According to vdW-DF3-opt2, trigonal GaInTe (space group P3m1, #156) (+1% [0001] uniaxial strain) has a volume of 28.0 Å³ per atom.

According to DFT-PBEsol, orthorhombic ordered GaAs₀.₂Sb₀.₈ (space group Imm2, #44) has a calculated band gap of 0.00 eV. When GaAs0.2Sb0.8 (alloy, F-43m) is measured, the band gap is 0.68 eV (polycrystal, 300 K, optical).

According to DFT-HSE06, Ba2Ag5BiSe3S3 (space group Cm) (remark: doubtful: it includes the strain energy of another functional's geometry) has an energy of mixing from Ba2Ag5BiS6 and Ba2Ag5BiSe6 in the C2/m structure of 7.303 meV/atom.

At the DFT-r2SCAN level, tetragonal Al₂GaN₃ (space group P4/nmm, #129) ((110) plane strained biaxially by +2.4%, remaining dimensions unchanged) shows an energy relative to the unstrained cell of 17.00 meV/atom and a mean in-plane stress, positive in tension of 12.42 GPa.

According to DFT-HSE06, tetragonal PbSrP (space group P4/nmm, #129) has a calculated band gap of 0.00 eV.

According to DFT-HSE06, orthorhombic AuAgMg₄Eu₂ (space group Amm2, #38) has a magnetic moment of 1.80 μB per atom.

At the DFT-HSE06 level, ScAlN2 (space group R-3m) (at 16 GPa) shows a calculated band gap of 1.73 eV.

According to DFT-HSE06, orthorhombic Si₂Ge₃C (space group Imm2, #44) has a volume of 17.8 Å³ per atom.